Calculated properties

orthorhombic barium lanthanum aluminum germanide (BaLaAl2Ge) (Cmcm, orthorhombic) was studied in r²SCAN, where its average net Bader charge per Ba atom equals 1.11 e, its average net Bader charge per La atom equals 1.36 e, its average net Bader charge per Al atom equals -0.17 e and its average net Bader charge per Ge atom equals -2.12 e. triclinic C15H15F2NO3 (P-1, triclinic) was studied in r2SCAN+rVV10, where its average net Bader charge per C atom equals 0.36 e, its average net Bader charge per H atom equals 0.07 e, its average net Bader charge per O atom equals -1.21 e, its average net Bader charge per N atom equals -1.32 e and its average net Bader charge per F atom equals -0.69 e. monoclinic intermetallic Pd3Cu6Au (P2_1/m, monoclinic) was studied in r²SCAN, where its average net Bader charge per Pd atom equals -0.30 e, its average net Bader charge per Cu atom equals 0.22 e and its average net Bader charge per Au atom equals -0.44 e. monoclinic CuZn(OH)3Cl (P2_1/m, monoclinic) was studied in r2SCAN+U+rVV10, where its average net Bader charge per Cu atom equals 1.22 e, its average net Bader charge per Zn atom equals 1.39 e, its average net Bader charge per O atom equals -1.22 e, its average net Bader charge per H atom equals 0.59 e and its average net Bader charge per Cl atom equals -0.73 e. Within r2SCAN+rVV10, triclinic C12H14N4 (P-1, triclinic) is found to have an average net Bader charge per C atom of 0.30 e, an average net Bader charge per H atom of 0.10 e and an average net Bader charge per N atom of -1.24 e. monoclinic PtTe4Cl (C2/m, monoclinic) was studied in r2SCAN+rVV10, where its average net Bader charge per Pt atom equals -0.39 e, its average net Bader charge per Te atom equals 0.25 e and its average net Bader charge per Cl atom equals -0.61 e. Within r²SCAN, triclinic silver copper fluoride (Ag5CuF6) (P-1, triclinic) is found to have an average net Bader charge per Ag atom of 0.62 e, an average net Bader charge per Cu atom of 1.36 e and an average net Bader charge per F atom of -0.74 e. monoclinic NaLi2Fe(CO3)(PO4) (P2_1, monoclinic) was studied in r2SCAN+U, where its average net Bader charge per Na atom equals 0.89 e, its average net Bader charge per Li atom equals 0.91 e, its average net Bader charge per Fe atom equals 1.51 e, its average net Bader charge per C atom equals 2.35 e, its average net Bader charge per P atom equals 3.86 e and its average net Bader charge per O atom equals -1.49 e.